Q: What does PBE give for Ti2C (space group Fd-3m) (+3% biaxial strain in the (001) plane)?
A: The calculated VBM–CBM gap is 0.00 eV.

Task: estimate the LDA result for KLaSn2O6 (space group I-42m).
Answer: calculated VBM–CBM gap 1.66 eV

Task: estimate the PBE result for Pt₃Zn₃Sn₂ (space group Pm) (+1.6% strain along the [010] axis, no transverse cell relaxation).
Answer: calculated VBM–CBM gap 0.00 eV

Task: estimate the optB86b-vdW result for HfTiC (space group R3m) (ε_biax = +1.5% in the (101̄0) plane).
Answer: calculated VBM–CBM gap 0.00 eV

Q: What does PBE0@PBE give for ordered GeS₀.₂₅Se₀.₅Te₀.₂₅ (space group Pm) (+3.6% strain along the [100] axis, no transverse cell relaxation) (remark: doubtful: the k-points may have missed a band edge, or a crossing of bands)?
A: The calculated VBM–CBM gap is 1.92 eV.

As measured, unstrained Cs3Sb2I9 (layered perovskite, P-3m1) has a band gap of 2.05 eV.
Q: What does GLLB-SC give for 2D layered Cs₃Sb₂I₉ (ε_biax = +2.4% in the (0001) plane)?
A: The calculated VBM–CBM gap is 2.54 eV.

Q: What does PBEsol give for Sn₂LaNbO₆ (space group Fm3̄m)?
A: The calculated VBM–CBM gap is 1.19 eV.

Task: estimate the WC result for ordered Mg₀.₂₅Cd₀.₂₅Zn₀.₅S (space group Amm2).
Answer: calculated VBM–CBM gap 1.93 eV